DFT results

formula  space group  method  result
In3SnBi4  C2/m  r2SCAN+rVV10  absorption of a small sphere in water (400 to 700 nm) 9.8 μm²/μm³; absorption of a small sphere in water (700 to 1350 nm) 2.3 μm²/μm³
Pd6Bi  R-3m, no. 166  r2SCAN meta-GGA  unscreened plasma energy of free electrons 4.55 eV; least unscreened plasma energy over polarisations 2.88 eV; plasmonic quality −ε1/ε2 at 633 nm 0.54; sunlight absorbed by an opaque piece 33 %; daylight through a 10 nm film 27 %; width of hyperbolic range 0.00 eV
Ce3Ir2B2N3  I4/mmm  r2SCAN meta-GGA  wavelength (dip in reflectance) 530 nm; reflectance (dip in reflectance) 36 %
CeCmZr2O7  Imma  r2SCAN+U  mean Bader basin volume (Ce) 17.5 Å³; mean Bader basin volume (Cm) 17.2 Å³; mean Bader basin volume (Zr) 10.1 Å³; mean Bader basin volume (O) 14.1 Å³
Y4CoGa  C2/c, no. 15  r2SCAN meta-GGA  magnetic moment 0.00 μB per atom
Mg3Fe3O8  R-3m, no. 166  r2SCAN+U  density 4.19 g/cm³
ZrRuAu2  P4/mmm, no. 123  r2SCAN meta-GGA  field gradient Vzz (Zr) 1.59 ×10²¹ V/m²; field gradient's asymmetry (Zr) 0.00; quadrupole coupling size (Zr) 6.75 MHz; highest NQR line (Zr) 2.02 MHz; field gradient Vzz (Ru) -7.15 ×10²¹ V/m²; field gradient's asymmetry (Ru) 0.00
K4CoMo4O15  P-1, no. 2  r2SCAN+U  gap slope with pressure -39.5 meV/GPa; calculated gap slope with log volume 1.61 eV; calculated least direct gap slope with log volume 1.57 eV; log moment slope with log volume 0.00; hydrostatic bulk modulus 40.7 GPa
FrCmTe4  P4/nbm, no. 125  r2SCAN+rVV10  volume 38.3 Å³ per atom
CoPtB  Fdd2, no. 43  r2SCAN meta-GGA  field gradient Vzz (Co) 4.35 ×10²¹ V/m²; field gradient's asymmetry (Co) 0.52; quadrupole coupling size (Co) 44.1 MHz; highest NQR line (Co) 9.20 MHz; field gradient Vzz (B) -0.22 ×10²¹ V/m²; field gradient's asymmetry (B) 0.70
Sr10CuRu4O20  I4/m, no. 87  r2SCAN meta-GGA  site moments (Cu) 0.65 μB
CsNaZn2Br6  C2/c, no. 15  r2SCAN+rVV10  volume 36.5 Å³ per atom